DFT results

crystal & space group & case & method & remark & result \\
\hline
reaction MoBr4(g) + 4 SiH3Cl(g) → MoSi2(s) + SiBr4(g) + SiCl4(g) + 6 H2(g) & - & - & optB88-vdW//rev-vdW-DF2 & this method missed its lab check, putting depositions too far uphill & E$_{elec}$(products) − E$_{elec}$(reactants) -3.41 eV; reaction free energy ΔG(T = 200 °C, p$_{i}$ = 1 bar for each gas) -4.50 eV; reaction free energy ΔG(T = 300 °C, p$_{i}$ = 1 bar for each gas) -4.69 eV; reaction free energy ΔG(T = 400 °C, p$_{i}$ = 1 bar for each gas) -4.89 eV \\
m-zirconium dioxide & - & (La$_{Zr}$ + Nb$_{Zr}$) complex, charge -1, spin 1/2, about C1 symmetry & PBEsol on HSE06 geometries & - & total net spin on lanthanum atoms 0.00 electrons; total net spin on niobium atoms 0.63 electrons; total net spin on oxygen atoms 0.24 electrons; total net spin on zirconium atoms 0.13 electrons \\
pristine W(110) & - & C atom (in C6H14N; bonded to H, N and 2 C; one of 2 alike) of the adsorbed product of the step SiH3(NiPr2) → SiH3* + NiPr2*, coverage 0.88 per nm² & r2SCAN ΔSCF on r2SCAN+rVV10 geometries & not checked against measurements; the product may have lower forms & core-level C 1s binding-energy shift (relative to C bonded to H, N and 2 C in gaseous SiH3(NiPr2), after adding the adsorbate-free surface's work function) -0.89 eV; initial-state part of the C 1s shift (relative to C bonded to H, N and 2 C in gaseous SiH3(NiPr2), after adding the adsorbate-free surface's work function) 1.80 eV; final-state (screening) part of the C 1s shift (relative to C bonded to H, N and 2 C in gaseous SiH3(NiPr2), after adding the adsorbate-free surface's work function) -2.69 eV \\
GaAs (111)B (clean, 2x2 reconstruction) & - & neutral S atom on As's site, 1.66 nm² cell & r2SCAN+rVV10 & this method missed its lab check & segregation energy E(threefold top-layer site) − E(atomic layer 5) -0.53 eV \\
Sc(MeCp)3 adsorbed on Sc/Si-terminated ScSi(010) (axes c < a < b) & - & - & rev-vdW-DF2 & this method missed its lab check on binding energies; an adsorbed state has a lower form, perhaps behind a barrier & Gibbs free energy change on adsorption (harmonic) at 200 °C and 10 Pa -0.37 eV; Gibbs free energy change on adsorption (harmonic) at 300 °C and 10 Pa -0.04 eV; Gibbs free energy change on adsorption (harmonic) at 400 °C and 10 Pa 0.29 eV \\
Si vacancy near the SiO$_{2}$/4H-SiC(1$\bar{1}$00) interface & - & 5.5 Å into the 4H-SiC from interface 1, at a site bonded to 4 C & HSE06 & one site in one model; the defect moves or rebonds away from this site; this method missed its lab check & +2/+1 trap level above the valence band edge of 4H-SiC 1.26 eV; +2/+1 defect level measured down from the conduction-band bottom of 4H-SiC 1.87 eV; ε(+2/+1) − E$_{VBM}$, a-SiO$_{2}$ 3.42 eV; E$_{c}$ − E(+2/+1), amorphous SiO$_{2}$ 4.05 eV; +1/0 trap level above the valence band edge of 4H-SiC 2.06 eV; +1/0 defect level measured down from the conduction-band bottom of 4H-SiC 1.07 eV \\
fully H-terminated diamond(111) (1 ML, one H per top-layer C) & - & etch step (*C)3CH + H2O(g) → (*C)2CH(OH) + *CH (H2O breaking the C-C back bond), 0.88 nm² cell & rev-vdW-DF2//r2SCAN+rVV10 & r2SCAN+rVV10 missed its lab check on barriers & energy barrier from the adsorbed reactants to the transition state 6.22 eV; relative TS energy (separated reactants = 0) 6.12 eV; activation energy of the reverse reaction 0.75 eV; overall E$_{a}$ (max. rise from any state to a later state) 6.22 eV \\
diamond cubic Si & Fd-3m & Au on Si's site next to interstitial Mn, charge +1, spin 3/2, about C3v symmetry, nucleus: Si with 4 Si at 2.34 to 2.42 Å and 1 Mn at 2.51 Å, 2.51 Å from the atom with the most spin, mean of 3 alike & r2SCAN on HSE06 geometries & may be spin-contaminated; sensitive to the k-mesh; the isotropic part lacks core polarization & isotropic HFCC of ²⁹Si 0.77 MHz; anisotropic ²⁹Si hyperfine constant b (A∥ = a + 2b) 2.13 MHz \\
zinc orthostannate (Zn$_{2}$SnO$_{4}$) & No. 91 & F$_{i}$ & r²SCAN & the spin is unsure; a lower state may be missing & unpaired-spin count for q = -1 0.0 \\
Cl diffusion along the coincidence interface of Cu(111) with bcc Ta(110) & - & matched at 14:10 surface cells, rotated by 10.2°, Ta strained by 3.1% and -2.7% & PBEsol & the same calculation in r2SCAN missed its lab check; an idealized interface & migration barrier of the Cl_Cu–V_Cu complex in the [$\bar{1}$01] direction 2.18 eV; migration barrier of the Cl_Cu–V_Cu complex in the [1$\bar{2}$1] direction 2.18 eV; migration activation energy E$_{m}$ of interstitial(cy) Cl parallel to [$\bar{1}$01] 1.76 eV; migration activation energy E$_{m}$ of interstitial(cy) Cl parallel to [1$\bar{2}$1] 1.76 eV \\
one adsorbed Mg atom on an Rh(111) substrate & - & - & transition-state theory on PBEsol & the same calculation in r2SCAN+rVV10 missed its lab check on barriers; only a scale, as the barrier is under 3 kT & jump rate per path along the easiest diffusion direction at 100 °C 1.9e+11 s⁻¹; jump rate per path along the easiest diffusion direction at 250 °C 4.1e+11 s⁻¹; jump rate per path along the easiest diffusion direction at 400 °C 6.2e+11 s⁻¹ \\
amorphous SiO2 between TiN(001) electrodes with 1.7 more O per nm² & - & O atom (bonded to 1 Si at 1.61 Å and 1 Ti at 1.96 Å with an angle of 130°; 2.4 Å from the defect's centre; 2.0 Å into the amorphous SiO2 from the electrode's outer plane) at an O vacancy (2.0 Å into the amorphous SiO2 from the electrode's outer plane) in a stack & LAK ΔSCF on r2SCAN geometries & atoms' shifts narrowly missed their lab check; one small model of the interface; the shift's zero is unsure by a few tenths of an eV & O 1s CLS vs. the mean BE 3–5.5 Å from the metal in defect-free a-SiO$_{2}$ -2.21 eV \\
hydroxylated m-HfO$_{2}$($\bar{1}$11) (2.3 terminal OH, 2.3 bridging OH and 2.3 H$_{2}$O nm⁻²) & - & reaction O-H* + SiCl4 → O-SiCl3* + HCl (first ligand exchange), 1.31 nm² cell & RPBE//r2SCAN+rVV10 & not checked against measurements; other bonds change too & E$_{rxn}$ (non-interacting reactants to non-interacting products) 0.53 eV \\
amorphous In-Zn oxide (In:Zn = 1:3) & - & Zn atom (bonded to 4 O at 1.92 to 2.02 Å) (the higher in coupling of 2 such), defect-free, quenched sample 6 & LAK on r2SCAN geometries & such values missed their lab check; a learned potential made the glass; the sign means little, as η is near 1 & ⁶⁷Zn NQCC (C_Q) 12.4 MHz \\
HfZrO4 & Pc & N on O's site next to Y on Hf's site, polar orthorhombic phase, Hf and Zr in alternate (001) planes, charge 0, at a 3-fold site of O, C1 symmetry, atom: the defect's N, with 1 O, 2 Zr, 1 Y and 1 Hf as neighbours & r²SCAN & - & ω$_{E}$ (stiffest axis, all other atoms clamped) 701 1/cm; ν̃_E (intermediate-stiffness axis, all other atoms fixed) 506 1/cm; Einstein wavenumber along the softest principal axis (all other atoms fixed) 417 1/cm \\
wurtzite AlN & P63mc & Hf on Al's site next to Sc on Al's site, charge -1, spin 1, about Cs symmetry, nucleus: Al with 4 N at 1.87 to 1.92 Å, 4.63 Å from the atom with the most spin & PBEsol on HSE06 geometries & - & spin density integrated over the atom's Voronoi cell 0.011 electrons \\
amorphous InGaZnO$_{4}$ with a surface OH density of 6.9 nm⁻² & - & band of the O-H stretch of OH bonded to Ga and In (one mode per cell) at the reacting site after the step O-SiH2(NEt2)* + H2O → O-SiH2(OH)* + HNEt2 (earlier: SiH2(NEt2)2 binds at O-H and loses NEt2 as HNEt2), 1.2 nm² cell & r2SCAN+rVV10 & not checked against measurements; one small patch, and a learned potential made the glass; the product may have lower forms & I$_{IR}$ per cell (E ⊥ surface) 30 km/mol \\
added Mo atom in a-Hf$_{2}$Si$_{2}$O$_{5}$N$_{2}$ & - & mean over cells' lowest sites & DD-PBE0 on r2SCAN geometries & not checked against measurements; a learned potential made the glass & (5+/4+) defect level above the top of the valence band 1.01 eV; (4+/3+) defect level above the top of the valence band 1.50 eV; (3+/2+) defect level above the top of the valence band 2.57 eV; (2+/0) defect level above the top of the valence band 3.46 eV \\
orthorhombic PZO & - & Cd$_{Zr}$ & HSE06 & the host's gap is unsure & (0/2-) defect level above the top of the valence band 0.66 eV; (0/2-) defect level below the bottom of the conduction band 3.26 eV \\
reaction Ir(MeCp)(cod)* + O* → Ir(cod)* + cyclo[C(CH3)(O)CHCHCHCH]* on Ir(111) precovered with 5.0 O per nm² & - & 1.61 nm² cell, cod: 1,5-cyclooctadiene & harmonic transition-state theory on r2SCAN+rVV10//rev-vdW-DF2 & the same calculation in rev-vdW-DF2 missed its lab check on clean surfaces' barriers; the barrier may be too high, as the path starts above the reactants' lowest state; the path may rise further; only an estimate, as no saddle converged; may be too fast, as any rise to the separated fragments isn't counted & log₁₀(k$_{1}$/s⁻¹), forward step, per site with θ = 1 for each adsorbed reactant, T = 200 °C -11.7; log₁₀(k$_{1}$/s⁻¹), forward step, per site with θ = 1 for each adsorbed reactant, T = 300 °C -7.4; log₁₀(k$_{1}$/s⁻¹), forward step, per site with θ = 1 for each adsorbed reactant, T = 400 °C -4.3 \\
inward diffusion of S at the Si-terminated NbSi2(10-12) surface & - & 1.0 S atoms/nm², from its most stable site on the surface to that up to 2.15 Å deep & BEEF-vdW + harmonic transition-state theory on rescaled rev-vdW-DF2 geometries and vibrations & not checked against measurements; a lower route may have been missed; rough, as the saddle is mainly a motion of other atoms; the saddle leads to a state with a displaced host atom & log₁₀[k(200 °C)/s⁻¹] -45.0; log₁₀[k(300 °C)/s⁻¹] -34.9; log₁₀[k(400 °C)/s⁻¹] -27.9 \\
In-Ga-O in the amorphous phase (In:Ga at. ratio 2:1) & - & O atom (bonded to 3 In; 3.61 Å from the defect) at an O vacancy (charge +2; the missing O was bonded to 2 In and 1 Ga; nearest metals In at 2.2 Å, In at 2.2 Å, Ga at 2.9 Å, In at 3.1 Å and Ga at 3.2 Å) & r²SCAN & not checked against measurements; a learned potential made the glass; without the cell's charged background, about 0.2 eV higher per unit of positive charge; with the core hole its sign may differ & O 1s binding energy shift without final-state effects, relative to the O average in the defect-free film -0.47 eV; O 1s binding energy shift in the initial-state approximation, relative to the same atom without the defect -0.01 eV \\
a-InGaZnO (In:Ga:Zn = 1:1:2) & - & O atom (bonded to 2 In and 1 Ga; to 2 In, 1 Ga and 1 Zn without the defect; 3.36 Å from the defect) at an O vacancy with one H 4.8 Å away (charge -1; as H on metal; the missing O was bonded to 1 In and 2 Zn; the metals nearest to the vacant site are In at 1.4 Å, Zn at 2.0 Å, Zn at 2.5 Å, Zn at 3.1 Å and Zn at 3.3 Å) & r²SCAN & such values missed their lab check; a learned potential made the glass; metals trap two of the electrons, and in HSE06 such forms are almost never as stable as charge +1 & oxygen-17 quadrupolar coupling C_Q 4.21 MHz; asymmetry parameter of the nuclear quadrupole interaction 0.68 \\
In-Ga-O in the amorphous phase (In:Ga at. ratio 1:5) & - & O atom (neighbours Ga at 1.83 Å (which has 4 O), Ga at 1.87 Å (4 O), Ga at 1.87 Å (4 O)), defect-free, quenched sample 8, 1 eV broadening, energy scale calibrated to ZnO's measured peak & LAK with a full core hole on r2SCAN geometries & not checked against measurements; a learned potential made the glass & O K-edge peak absorption cross section (single peak) 1.11 Mb \\